* Si(100)-(2×1):H (one H per dimer atom), reaction Si-H* + AlH3(NMe3) → Si-AlH2(NMe3)* + H2 (ligand exchange on a hydrogen-ended surface), simulation cell of area 1.18 nm²: r2SCAN+rVV10 (remark: not checked against measurements; includes a rearrangement after desorption) desorption energy of the gaseous product -0.09 eV